DFT results

When LaVO4 in P4/nbm is calculated with r2SCAN, the VBM shift per unit temperature at 300 K excluding lattice expansion is 0.60 meV/K, the fixed-lattice zero-point renormalisation of the valence band edge is 296 meV and the VB edge energy shift ΔE_v at 300 K excluding lattice expansion is 403 meV.